Simulation summary

Formula  Symmetry  System  Method  Remark  Result
Mo(110) with half a monolayer of O adsorbed at three-fold hollows in a (2×1) pattern  -  Cl atom (in ClMoO2; bonded to Mo) of the adsorbed product of the step MoO2Cl2 → MoO2Cl* + Cl*, adsorbed at a surface density of 0.89 × 10¹⁴ per cm²  PBEsol ΔSCF on r2SCAN+rVV10 geometries  not checked against measurements; the product may have lower forms  core-level Cl 2p3/2 binding-energy shift (relative to Cl bonded to Mo in gaseous MoO2Cl2, after adding the adsorbate-free surface's work function) -3.22 eV
solid Ti(C5H4tBu)(C5H7N2)Cl2 (C5H7N2 has SMILES Cc1cc(C)[n-]n1)  -  molecular crystal, space group P-1, 2 formula units per primitive cell  r2SCAN+rVV10//rev-vdW-DF2  the same calculation in rev-vdW-DF2 missed its lab check on differences between like compounds; melting and decomposition are ignored  log10 of the vapor pressure in Pa (25 °C) -4.8; log10 of the vapor pressure in Pa (100 °C) -0.3; log10 of the vapor pressure in Pa (150 °C) 1.9; log10 of the vapor pressure in Pa (200 °C) 3.5; sublimation temperature at a vapor pressure of 1 Torr 431 K
amorphous multicomponent oxide with In, Ga and Zn cations in a mole ratio of 2:1:3  -  O atom (neighbours In at 2.09 Å (which has 6 O), In at 2.13 Å (6 O), In at 2.28 Å (6 O), Zn at 2.32 Å (4 O)), pristine structure from quench run 6, 1 eV line broadening, absolute energy scale set by the measured peak of ZnO  r2SCAN with half a core hole  such values missed their lab check; a learned potential made the glass  onset of the O K-edge absorption (where the cross-section reaches 0.25 Mb) 531.11 eV; centroid of the O K-edge absorption (over 528 to 548 eV) 538.10 eV; peak energy of the O K-edge absorption (1st of 2 peaks) 533.3 eV; peak energy of the O K-edge absorption (2nd of 2 peaks) 537.7 eV
tetragonal InAlP2  #115  O substituting for P  r2SCAN with HSE06 band edges  this method missed its lab check on levels  zero phonon line (electron capture at charge +1) 1.14 eV; relaxation energy (electron capture at charge +1) 0.43 eV; mean phonon energy (electron capture at charge +1) 28 meV; lower bound on the Huang Rhys factor (electron capture at charge +1) 15.4; classical barrier to nonradiative capture (electron capture at charge +1) 0.28 eV; emission width at 300 K (electron capture at charge +1) 0.37 eV
dissociation of adsorbed CH3CH2OH to adsorbed CH3CHOH and H on Ru(0001) with 2.5 preadsorbed acetylacetonate ligands per nm²  -  1.59 nm² cell, acac: acetylacetonate  RPBE//rev-vdW-DF2  the clean surface's cell may differ in width  energy of the transition state less that on the clean surface, both relative to the gas 0.35 eV
(111) face of bare platinum  -  ordered monolayer of the alcohol C18H38O (R-OH → RO* + ½ H2, R = octadecyl), 4.28 molecules/nm², 2 per cell  rev-vdW-DF2  this kind of calculation missed its lab check; such tilts were far too large  mean tilt of the tails from the surface normal 41 degrees
monoclinic HfO2(-111) fluorinated to 18.3 F atoms/nm²  -  C atom (bonded to 2 H, C and Zn; C-C 1.53 Å, C-Zn 1.92 Å) of intact adsorbed ZnEt2, adsorbed at a surface density of 0.76 × 10¹⁴ per cm²  r2SCAN ΔSCF on r2SCAN+rVV10 geometries  not checked against measurements; the surface is metastable, as it has a lower form; a bond of the surface opens  core-level C 1s binding-energy shift (relative to C bonded to 2 H, C and Zn in gaseous ZnEt2) -0.40 eV; initial-state part of the C 1s shift (relative to C bonded to 2 H, C and Zn in gaseous ZnEt2) 0.52 eV; final-state (screening) part of the C 1s shift (relative to C bonded to 2 H, C and Zn in gaseous ZnEt2) -0.92 eV
Zn4SeS3  P-43m  Re on Zn's site, an ordered alloy  r2SCAN  this charge state isn't settled  distance from the Re atom to its nearest neighbour, S (charge 0) 2.44 Å; displacement of the Re atom from the lattice site (charge 0) 0.25 Å
zinc-blende ZnSe  #216  Se antisite on the Zn site, net magnetization 0 μB (q = 0), 1 μB (q = -1)  HISS  a lower electronic state was found; such values missed their lab check  relaxation energy (charge 0, from the geometry of charge -1) 1.09 eV; relaxation energy (charge -1, from the geometry of charge 0) 1.14 eV
α-gallium nitride  -  F–Ca defect pair (F_i–Ca_Ga), charge -1, C1 symmetry, local vibrational mode: the 6th highest of 9, in a phonon gap  r2SCAN  its lab check passed, but had no case like this  isotope shift of the harmonic wavenumber (¹⁵N in place of ¹⁴N at an N 2.27 Å from the defect's F) -9.6 cm-1
oxygen interstitial close to the amorphous HfO2/amorphous SiO2 interface  -  5.0 Å past interface 1 into the amorphous SiO2, for q = 0 bound to 1 O + 1 Si, for q = -2 bound to 2 Si  HSE06  one site in one model; a metastable level; this method missed its lab check  transition level above valence band of amorphous SiO2 (-1/-2) 4.27 eV; transition level below conduction band of amorphous SiO2 (-1/-2) 3.20 eV
diamond cubic Si  Fd-3m  Pt on Si's site next to Sb on Si's site, net spin 1 μB at charge 0 and 0 μB at charge -1  r2SCAN  the spin is unsure; the carrier changes its orbital on the way; such barriers missed their lab check, and real ones can be far lower  classical capture barrier from the configuration-coordinate curves (electron capture at charge 0) 0.04 eV; Marcus capture barrier (electron capture at charge 0) 0.02 eV; Marcus capture barrier (hole capture at charge -1) 0.62 eV